Simulation summary

Q: What does LDA on r2SCAN+rVV10 geometries give for a slab model of the monoclinic HfO2 (111) surface (P21/c, free-standing, 6 cation layers) (bare, doped with 2 N for O and 1 O vacancy per 49 Å² cell, dopants in the second cation layer) (remark: the same calculation in r2SCAN+rVV10 missed its lab check; includes a lasting rearrangement of the host; includes a move of the O vacancy to the surface)?
A: The segregation energy relative to dopants at the film center (negative when segregation is favored) is -0.362 eV per N.

Q: What does one-shot HSE06 on r2SCAN+rVV10 orbitals and geometries give for a free-standing (111) film of 6 cation layers cut from polar orthorhombic (Pca21) Hf0.5Zr0.5O2 (polar axis c, Hf and Zr in alternate planes, with 1 × (OH⁻ added on the positive face and H⁺ added on the negative face), doped with 2 N for O and 1 O vacancy per 45 Å² cell, dopants in the outermost cation layer at the polarization's positive face) (remark: the same calculation in r2SCAN+rVV10 missed its lab check; includes a lasting rearrangement of the host)?
A: The segregation energy relative to dopants at the film center (negative when segregation is favored) is -1.006 eV per N.